Calculated properties

When Na2SrPbI6 (R3) is calculated with HSE06 (remark: doubtful), the CBM effective mass is 1.29 m0.
When LiYPtSn (F-43m) is calculated with MS2, the CBM effective mass is 1.07 m0.